Computed values

Within DFT (PBEsol), $\mathrm{S_{P}}$ in a sheet of AgBiPCl (under +1% of biaxial strain in its plane, 25% S) (remark: doubtful) is found to have a net spin magnetic moment per cell of 0.994 μB and a maximum spin magnetic moment on a single atom of 0.136 μB.